Calculated properties

Q: What does r2SCAN+rVV10 give for the reaction BCl3 → BCl2* + Cl* (dissociative adsorption) on uncovered Pt(111) surface (1.07 nm² simulation cell) (remark: its electronic state is in doubt)?
A: The Bader net atomic charge on the reacting B atom, transition state is 1.67 e and the Bader net atomic charge on the reacting Cl atom, transition state is -0.37 e.